[DFT (PBEsol)] MgAl₂GeO₆ (R3̄): static dielectric constant = 8.9